[r²SCAN] orthorhombic NaGeSbO5 (space group Pna2_1, no. 33): E_hull = 37 meV per atom, cohesive energy Ec = 4.49 eV/atom, theoretical density = 4.39 g/cc, SOC-corrected formation energy = -1.775 eV/atom
[r²SCAN] hexagonal silver bismuth oxide (AgBiO2) (space group P6_3/mmc, no. 194): valence-band hole effective mass within the ab plane = 1.6 m₀, hole effective mass along c = 0.89 m₀